In experiments on Na0.5K0.5NbO3 (alloy, Amm2), the refractive index is 2.23 (film, at 670 nm, along c, 298 K, approximate value, waveguide refractometry). According to HSE, KNaNb2O6 (sodium potassium niobate) (P4mm, No. 99) (1/1 SL) has a R at 589 nm of 12.94 %, an index of refraction at 589 nm of 2.124, an extinction coefficient k at 589 nm of 0.000, an index of refraction at 193 nm of 2.428 and an extinction coefficient k at 193 nm of 1.220.
According to r²SCAN, Hf2B (R-3m) has a volumetric mass density of 12.63 g/cm3, an average nearest-neighbor distance ⟨d_NN⟩ of 2.464 Å, a cell length a of 3.162 Å, a lattice parameter c of 33.51 Å and an average nearest-neighbor distance around Hf (CN = 6) of 2.807 Å.
According to PBEsol+DMFT, Rh3Sn intermetallic (Pm-3m, No. 221) has a largest persistent d-electron local moment in the paramagnet of 0.094 Bohr magnetons, a largest instantaneous d-shell moment m_inst of 1.232 Bohr magnetons and a quasiparticle mass enhancement of 1.183.
According to GGA-PBEsol, Hf2C (P-3m1) has a mean atomic volume of 16.1 A^3/atom.
At the PET-OMat-S (machine-learned potential) level, ZrSnS4 (I-4) shows a G_VRH of 5.86 GPa, a Hill-averaged Young's modulus of 14.49 GPa, a C11 of 14.92 GPa, a C12 of 1.34 GPa, a C13 of 9.67 GPa and a C33 of 22.20 GPa.
At the MACE-MPA-0 (machine-learned potential) level, Cu5Al intermetallic (P-62m, No. 189) shows a formation energy of -0.13 eV atom⁻¹.
At the GGA-PBEsol level, CsNaZn2AsP (Pm, No. 6) (2/2 SL) shows a m_h* (harmonic average over directions) of 0.389 mₑ.
According to PET-MAD-S 1.6 (machine-learned potential), Pt2Ge2TeSe (P21, No. 4) (2/2 SL) has a formation energy of -0.54 eV atom⁻¹.
At the SevenNet-l3i5+D3(BJ) (machine-learned potential) level, cubic antiperovskite Ca3SnO shows a formation energy of -1.75 eV atom⁻¹.
According to GGA-PBEsol, CaPt2Sb2 (P4/nmm) has a formation energy of -0.70 eV atom⁻¹.
At the r²SCAN level, SrAgIn2Sn (I4mm) shows a mean atomic volume of 27.1 A^3/atom.
At the GGA-PBEsol level, Cs2Zn2AsP (P-3m1, No. 164) (2/2 SL) shows a mean atomic volume of 28.7 A^3/atom.